First-principles data

double-layer WSSe with AbA BcB stacking order and S-terminated outer surfaces (planes S, W, Se, Se, W, S), ε_biaxial = +2%, registry given bottom first, anions in caps by r²SCAN+rVV10 (remark: not checked against measurements) => electron transfer from the lower layer to the upper 1.27 ×10¹² cm⁻²